With HSE06 (partly with r2SCAN force constants) + T-matrix and Boltzmann transport, we obtain for interstitial boron in rutile GeO2 (q = +3, defect density 1×10²⁰ cm⁻³, without phonon-carrier scattering, orientational average) (remark: the same calculation in r2SCAN missed its lab check on dopants that give free carriers; the defect's scattering is probably a little low) a lattice thermal conductivity at 200 K of 57.0 W/(m K), a lattice thermal conductivity at 400 K of 28.4 W/(m K) and a lattice thermal conductivity at 600 K of 19.3 W/(m K).
Calculations on interstitial copper in tetragonal rutile SnO2 (charge state +2, 1 unpaired electron, free-carrier scattering neglected, defect concentration 1×10²⁰ cm⁻³, directionally averaged) with PBEsol (partly with r2SCAN force constants) + T-matrix and Boltzmann transport (remark: the same calculation in r2SCAN missed its lab check on dopants that give free carriers; the defect's scattering is probably a little low; leaves out scattering by the defect's spin or reorientation) yield a lattice thermal conductivity at 200 K of 33.5 W/(m K), a lattice thermal conductivity at 400 K of 18.9 W/(m K) and a lattice thermal conductivity at 600 K of 13.2 W/(m K).